| Compound | Space group | Case | Functional | Remark | Result |
|---|---|---|---|---|---|
| reaction Al(Me-amd)(CH3)2* → Al(CH3)2* + Me-amd* on Ru(0001) | - | Me-amd: N,N'-dimethylacetamidinate | RPBE//rev-vdW-DF2 | a bond is so stretched that an adsorbate may be little more than its pieces | activation barrier from the adsorbed reactant 0.13 eV |
| monoclinic hafnium oxide | P2_1/c, No. 14 | N_O center, O site in a shell of 3 Hf, mean radius 2.08 Å, charge states +4 and +3 with net moments of 1 μB and 0 μB respectively, the +3 state being metastable | r2SCAN | it has rearranged away from the named sites; one charge is never the lowest (negative U); the host also self-traps holes; from an extrapolated curve; such barriers missed their lab check, and real ones can be far lower | classical capture barrier from the configuration-coordinate curves (hole capture at charge +3) 0.11 eV; Marcus capture barrier (hole capture at charge +3) 0.10 eV |
| SiOCH, modeled as methylated amorphous SiO2 with 2.8 Si-CH3 and 1.4 OH per nm² | - | reaction O-H* + SiMe2(nOct)(NMe2) → O-SiMe2(nOct)* + HNMe2 (SiMe2(nOct)(NMe2) = (dimethylamino)dimethyl(octyl)silane), at a gas pressure of 10 Pa, in a 2.90 nm² simulation cell | transition-state theory on optB88-vdW//r²SCAN+rVV10 | r2SCAN+rVV10 missed its lab check on sticking probabilities; one patch of a glass that a learned potential made; the slab may have a lower form | Arrhenius activation energy of the reaction from the adsorbed state (250 °C) 0.67 eV; log10 of the rate constant of the reaction from the adsorbed state in s⁻¹ (250 °C) 5.2; log10 of the reverse rate constant in s⁻¹ (250 °C) -1.0; log10 of the reaction probability per collision (250 °C) -3.0 |
| the reaction Al(Me-amd)Cl* → Al(Me-amd)* + Cl* on Al/Co-terminated CoAl(110) | - | Me-amd: N,N'-dimethylacetamidinate | rev-vdW-DF2 | - | Al-Cl distance in the transition state (breaking bond) 2.60 Å; magnitude of the transition state's imaginary frequency (rigid slab) 65 cm-1; net Bader charge on the adsorbate in the transition state 0.43 e; zero-point correction to the forward barrier -0.01 eV |
| gas-phase ion-pair formation e⁻ + SiH(OEt)3 → SiH(OEt)2⁺ + OEt⁻ + e⁻ | - | - | PBE0-D3(BJ)//ωB97X-D3(BJ) | not checked against measurements | thermochemical threshold energy at 0 K 9.67 eV |
| non-crystalline Al2O3 with 7.2 surface OH groups per square nanometer | - | reaction OH* + PhCOOH → C7H5O2* + H2O (PhCOOH = benzoic acid), surface cell area 1.11 nm² | optB88-vdW//r²SCAN+rVV10 | r2SCAN+rVV10 missed its lab check on barriers; a lower path may exist; an unconfirmed saddle; one patch of a glass that a learned potential made; the slab has a lower form | transition-state energy (relative to the separated reactants) -1.21 eV |
| elementary step Co(CH2CHCH)* + * → Co* + CH2CHCH* on Co(0001) | - | - | rev-vdW-DF2 | the saddle has no imaginary mode on a rigid slab | Co-C distance in the transition state (breaking bond) 2.44 Å; net Bader charge on the adsorbate in the transition state -0.58 e; zero-point correction to the forward barrier 0.00 eV |
| tetragonal P42/nmc Hf0.5Zr0.5O2 with Lu substituting 6.25% of the cation sites and charge-compensating vacancies on 1.56% of the O sites | - | 0 GPa, Hf15Zr15Lu2O63 quasirandom supercell, single configuration | PBEsol | the same calculation in r2SCAN+rVV10 missed its lab check | energy relative to the polar Pca21 phase 23.3 meV per formula unit |
| underdense amorphous InGaZnO4 of density 5.53 g/cm³ | - | Ga atom (neighbours O at 1.82, 1.82, 1.85 and 1.91 Å; nearest metal In at 2.99 Å; 2.52 Å from the defect) at interstitial H (charge +1; as a hydroxyl; nearest metals Zn at 2.4 Å, Ga at 2.5 Å, Ga at 2.5 Å, In at 2.6 Å and In at 3.0 Å) | r2SCAN | such values missed their lab check; a learned potential made the glass; the sign means little, as η is near 1 | quadrupole coupling C_Q of ⁷¹Ga 19.3 MHz; field-gradient asymmetry η 0.90 |
| Si(110) slab with H atoms on the remaining surface sites | - | band of the rock of GeH3 bonded to Si (mixed with the motion of the slab's own bonds; 2 modes per cell) at the reacting site after the step GeH4(g) → GeH3* + H* (at two bonded surface atoms (bare Si and bare Si)), 1.3 nm² surface cell | r²SCAN+rVV10 | the product may have lower forms | share of the named motion in the band 65 % |
| reaction Rh(O2CH)(g) → Rh(g) + O2CH(g) | - | - | PBE0-D3(BJ)//ωB97X-D3(BJ) | not checked against measurements; a ground state's spin is unsure; an atom's spin-orbit lowering may be too small | bond dissociation energy at 0 K 3.51 eV |
| conversion of Ta(CH3CH(CH2)CH3)F4* + H* to TaF4* + CH3CH(CH3)CH3* over the Al-terminated (110) surface of Al3Ta | - | - | rev-vdW-DF2 | this method puts whole depositions too far uphill | reaction energy (each species adsorbed separately) -0.77 eV |